Computed values

Within HSE06 + SOC, the GaN–Ga0.6875Al0.3125N heterointerface grown on GaN(10−10) (remark: this method failed a lab check: barrier for holes) is found to have a VBM of the first layer relative to the second layer of 0.180 eV. the cubic SiGe (110)/tetragonal ScVO4 (101) interface was studied in r2SCAN+rVV10 with HSE06 band edges, where its VBM of the film relative to the substrate equals 3.98 eV and its CBM of the film relative to the substrate equals 0.85 eV. Within r2SCAN with HSE06 band edges, TaC on 4H-SiC(000-1) (remark: this method failed its lab check) is found to have an n-type Schottky barrier height of 0.30 eV and a p-type Schottky barrier height of 2.84 eV. Within r2SCAN with HSE06's opening, the amorphous SiO2/largely crystalline HfO2 stack with an Nb–Be oxide layer, 75% Nb and 25% Be (remark: a learned potential made the glass) is found to have a calculated band gap E_g of the slab of 4.149 eV. the zinc-blende ZnTe (110)/orthorhombic LaYO3 (001) interface was studied in r2SCAN+rVV10, where its work per unit area to separate the interface into two free surfaces equals 1.24 J/m² and its minimum interfacial distance equals 1.94 Å. Within r2SCAN with HSE06 band edges, a La3Sn7/Ge (111) Schottky contact (remark: this method failed its lab check) is found to have an n-type Schottky barrier height of 0.56 eV and a p-type Schottky barrier height of 0.09 eV. Within r2SCAN+rVV10 with HSE06 band edges, Pt (111) on a SnO (001) substrate is found to have an n-type Schottky barrier height of -0.01 eV. a hexagonal Re (10-11)/cubic ZnS (110) Schottky contact was studied in r2SCAN+rVV10 with HSE06 band edges (remark: this method failed a lab check: a barrier's change between two metals on one substrate), where its n-type Schottky barrier height equals 0.68 eV and its p-type Schottky barrier height equals 2.72 eV. YLuO3/KTaO3 on KTaO3(001) was studied in a dielectric-dependent hybrid + SOC, where its VBM of the first layer relative to the second layer equals 0.386 eV, its calculated band gap E_g of the first layer equals 6.344 eV and its calculated band gap E_g of the second layer equals 3.775 eV. the body-centered tetragonal In (101)/hexagonal MoS2 (0001) interface was studied in r2SCAN+rVV10, where its minimum interfacial distance equals 3.01 Å and its interface dipole potential step ΔV equals -0.75 eV. Within r2SCAN+rVV10, Cu (111) on an α-silicon nitride-structured Si3N4 (0001) substrate (remark: this method failed its lab check) is found to have a reversible work per unit area to separate the interface into two free surfaces of 1.82 J/m², a work of adhesion W_ad (at most 2γ_metal) of 1.82 J/m² and a contact angle (CA) of 91 degrees. Within a dielectric-dependent hybrid + SOC, the BaTiO3–KTaO3 heterointerface grown on Sr0.5Pb0.5Zr0.25Sn0.75O3(001) is found to have a VBM of the first layer relative to the second layer of 0.299 eV, a calculated band gap E_g of the first layer of 3.060 eV and a calculated band gap E_g of the second layer of 3.598 eV. V5Si3 on c-BN(110) was studied in r2SCAN with HSE06 band edges (remark: this method failed its lab check), where its n-type Schottky barrier height equals 2.95 eV and its p-type Schottky barrier height equals 2.83 eV. Within a dielectric-dependent hybrid + SOC, the β-Ga1.5Al0.5O3–β-Ga1.25Al0.75O3 heterointerface grown on β-Ga1.25Al0.75O3(−201) is found to have a CBM of the second layer relative to the first layer of 0.247 eV, a calculated band gap E_g of the first layer of 5.610 eV and a calculated band gap E_g of the second layer of 5.946 eV. Within r2SCAN+rVV10, Ru (0001) on a BiOCl (001) substrate is found to have an interface spacing of 2.43 Å. Within r2SCAN+rVV10, the pyrochlore Bi2Ir2O7 (100)/eulytite-type Bi4Ge3O12 (100) interface (remark: this method failed a lab check: work of separation) is found to have a work per unit area to separate the interface into two free surfaces of 0.93 J/m².